Simulation summary

When an O atom (bonded to 1 Ga and 2 Zn; to 1 Ga and 3 Zn without the defect; 3.06 Å from the defect) at interstitial H (charge -1; as H on metal; nearest metals Zn at 1.6 Å, In at 2.1 Å, Ga at 2.3 Å, Ga at 2.9 Å and Ga at 3.0 Å) in a-InGaZnO$_4$ model prepared by cooling at 270 K/ps is calculated with HSE06 on r2SCAN geometries (remark: such values missed their lab check; a learned potential made the glass; usually not the lowest form at this charge), the electric quadrupole coupling constant C_Q of the O-17 nucleus is 5.56 MHz.

When an O atom (bonded to 3 Ga; 2.73 Å from the defect) at an O vacancy (charge +2; the missing O was bonded to 3 Ga; nearest metals Ga at 1.9 Å, Ga at 2.0 Å, Ga at 2.1 Å, Ga at 2.7 Å and Ga at 2.9 Å) in amorphous-phase Ga$_2$O$_3$ is calculated with LAK on r2SCAN geometries (remark: such values missed their lab check; a learned potential made the glass), the electric quadrupole coupling constant C_Q of the O-17 nucleus is 6.20 MHz.

We ran r2SCAN with semicore states on an O atom (bonded to 4 In at 2.10 to 2.18 Å) in non-crystalline In-Zn oxide of metal composition In:Zn = 1:1 (defect-free, quenched sample 2) (remark: such values missed their lab check; a learned potential made the glass; the sign means little, as η is near 1) and found that its electric quadrupole coupling constant C_Q of the O-17 nucleus is 1.47 MHz.

When an O atom (bonded to 2 Ga and 1 Zn at 1.87 to 2.03 Å) in amorphous multicomponent oxide with In, Ga and Zn cations in a mole ratio of 1:2:1 (defect-free, quenched sample 3) is calculated with LAK on r2SCAN geometries (remark: such values missed their lab check; a learned potential made the glass), the electric quadrupole coupling constant C_Q of the O-17 nucleus is 4.43 MHz.

We ran r2SCAN on an O atom (bonded to 1 In and 2 Zn; to 1 In and 3 Zn without the defect; 3.76 Å from the defect) at interstitial H (charge -1; as H on metal; nearest metals Zn at 1.6 Å, Zn at 1.8 Å, Zn at 2.3 Å, Zn at 3.1 Å and In at 3.3 Å) in amorphous In-Zn oxide (In:Zn = 1:2) (remark: such values missed their lab check; a learned potential made the glass; usually not the lowest form at this charge; includes a lasting rearrangement of the glass) and found that its electric quadrupole coupling constant C_Q of the O-17 nucleus is 5.50 MHz and its quadrupolar asymmetry parameter η$_Q$ is 0.23.

When an O atom (of a hydroxyl; neighbours Ga at 2.05 Å (which has 5 O), Zn at 2.09 Å (4 O), Zn at 2.30 Å (5 O); H at 0.971 Å; 0.97 Å from the defect) at interstitial H (charge -1; as a hydroxyl; nearest metals Zn at 2.4 Å, Zn at 2.5 Å, Ga at 2.5 Å, Zn at 2.8 Å and In at 3.1 Å) in amorphous multicomponent oxide with In, Ga and Zn cations in a mole ratio of 1:3:2 is calculated with HSE06 on r2SCAN geometries (remark: such values missed their lab check; a learned potential made the glass; metals trap two of the electrons, and in HSE06 such forms are almost never as stable as charge +1; includes a lasting rearrangement of the glass), the electric quadrupole coupling constant C_Q of the O-17 nucleus is -6.00 MHz and the quadrupolar asymmetry parameter η$_Q$ is 0.30.

We ran r2SCAN on an O atom (bonded to 3 In; 3.28 Å from the defect) at an O vacancy holding two H (charge +2; as one H on metal and a hydroxyl; the missing O was bonded to 2 In, 1 Ga and 1 Zn; nearest metals Zn at 1.9 Å, In at 2.2 Å, Ga at 2.4 Å, In at 2.6 Å and Zn at 3.2 Å) in amorphous multicomponent oxide with In, Ga and Zn cations in a mole ratio of 2:1:2 (remark: such values missed their lab check; a learned potential made the glass) and found that its electric quadrupole coupling constant C_Q of the O-17 nucleus is 4.98 MHz and its quadrupolar asymmetry parameter η$_Q$ is 0.29.

We ran r2SCAN on an O atom (bonded to 2 In, 1 Ga and 1 Zn; 2.79 Å from the defect) at an O vacancy holding one H (charge -1; as H on metal; the missing O was bonded to 1 Ga and 2 Zn; nearest metals In at 1.6 Å, In at 1.8 Å, Zn at 1.9 Å, Zn at 3.5 Å and In at 3.6 Å) in amorphous multicomponent oxide with In, Ga and Zn cations in a mole ratio of 5:1:3 (remark: such values missed their lab check; a learned potential made the glass; it may ionize in a larger cell; metals trap two of the electrons, and in HSE06 such forms are almost never as stable as charge +1) and found that its electric quadrupole coupling constant C_Q of the O-17 nucleus is 3.47 MHz and its quadrupolar asymmetry parameter η$_Q$ is 0.55.

When an O atom (bonded to 2 In and 2 Zn at 1.95 to 2.40 Å) in amorphous In-Ga-Zn oxide (In:Ga:Zn = 1:1:4) (defect-free, quenched sample 3) is calculated with r2SCAN with semicore states (remark: such values missed their lab check; a learned potential made the glass), the electric quadrupole coupling constant C_Q of the O-17 nucleus is -3.24 MHz.

When an O atom (bonded to 4 In; 3.19 Å from the defect) at an O vacancy holding two H (charge +2; as one H on metal and a hydroxyl; the missing O was bonded to 2 In, 1 Ga and 1 Zn; nearest metals In at 2.1 Å, Zn at 2.2 Å, In at 2.2 Å, Ga at 2.4 Å and Ga at 3.7 Å) in amorphous multicomponent oxide with In, Ga and Zn cations in a mole ratio of 10:1:1 is calculated with LAK on r2SCAN geometries (remark: such values missed their lab check; a learned potential made the glass), the electric quadrupole coupling constant C_Q of the O-17 nucleus is -2.85 MHz.

We ran HSE06 on r2SCAN geometries on an O atom (bonded to 4 In; 2.92 Å from the defect) at an O vacancy (charge +2; the missing O was bonded to 4 In; nearest metals In at 2.3 Å, In at 2.5 Å, In at 2.5 Å, In at 2.6 Å and In at 3.1 Å) in amorphous In2O3 (remark: such values missed their lab check; a learned potential made the glass) and found that its electric quadrupole coupling constant C_Q of the O-17 nucleus is -2.68 MHz.

We ran LAK on r2SCAN geometries on an O atom (bonded to 3 In and 1 Zn; 3.29 Å from the defect) at an O vacancy holding one H (charge +1; as H on metal; the missing O was bonded to 3 In and 1 Ga; nearest metals Ga at 1.7 Å, In at 2.3 Å, In at 2.6 Å, In at 2.7 Å and In at 3.3 Å) in amorphous multicomponent oxide with In, Ga and Zn cations in a mole ratio of 3:1:1 (remark: such values missed their lab check; a learned potential made the glass; the sign means little, as η is near 1) and found that its electric quadrupole coupling constant C_Q of the O-17 nucleus is -2.57 MHz.